First-principles data

orthorhombic Al2Ga2InSb5 [Imm2], pressurized to 4 GPa by DFT (PBEsol) => cell volume per atom 28.1 Å3/atom
trigonal ordered Sn0.25Si0.75C [P3m1], +2.25% (0001) biaxial strain, out-of-plane dimension fixed by DFT (PBE) => mean nearest-neighbour distance 1.933 angstrom, minimum first-shell coordination distance d_min of Si 1.872 angstrom, first-shell Si bond distance (max.) 1.995 angstrom